DFT (PBE) gives La2Co3Ge3Si2 (Ibam) a largest on-site spin moment of 0.580 μ_B.
MACE-MPA-0 (machine-learned potential) predicts that Ni2AuSb (Fm-3m) has an average volume per atom of 15.1 A^3/atom.
DFT (PBEsol) gives silver monoxide (AgO) (P4_2/mmc) (+1.5% isotropic strain within the (001) plane) (remark: without LO-TO splitting) a maximum zone-center phonon frequency (no LO-TO splitting) of 469 cm-1.
DFT-LDA gives an atomically thin sheet of InSbSeTe2 (remark: doubtful) a VBM depth below vacuum of 4.87 eV.
DFT (PBE) gives VPtPd2Si4 (Pm) a ρ of 8.018 g cm⁻³, a ⟨dNN⟩ of 2.464 Å, an a-axis length of 5.696 Å, a cell length b of 3.263 Å, a c-axis length of 6.366 Å and a conventional unit-cell parameter β of 90.44 degrees.
DFT-LDA gives Sb2SSeTe (R3m) (-0.75% biaxial strain in the (0001) plane) (remark: doubtful) a harmonic mean of the directional hole effective masses of 0.188 m0.
DFT (PBEsol) predicts that PbTi2SnO6 (P4/mmm) (at 4.5 gigapascals) has a harmonic mean of the directional hole effective masses of 0.377 m0.
GLLB-SC predicts that B2NP (P-6m2) has an effective mass of electrons of 0.24 m0.
r2SCAN meta-GGA gives Cs2AlGaS4 (C2) (-2.4% isotropic strain within the (001) plane) (remark: doubtful) a harmonic mean of the directional hole effective masses of 2.001 m0.
MACE-MPA-0 (machine-learned potential) gives pyrochlore cadmium pyroantimonate an average volume per atom of 12.9 A^3/atom.
MACE-MPA-0+D3(BJ) (machine-learned potential) gives Al3P2As (I-4m2) a lowest ω_opt(Γ) (< 0 if imaginary) of 113.1 cm-1.
DFT-LDA gives Sn3SSe2 (P-3m1) an electronic density of states near the Fermi level (within about 0.2 eV) of 0.426 states/eV per atom.